Simulation summary

| Crystal | Space group | Functional | Result |
|---|---|---|---|
| Zr2Ni2InBi | I-42d | r2SCAN | energy above hull 0.0 meV/atom; cohesive energy 4.79 eV/atom; density 8.79 g/cm³; formation energy with spin-orbit coupling -0.541 eV/atom |
| TaNiPd2 | I4/mmm | r2SCAN | mean Bader basin volume (Ta) 13.0 Å³; mean Bader basin volume (Ni) 12.2 Å³; mean Bader basin volume (Pd) 15.8 Å³ |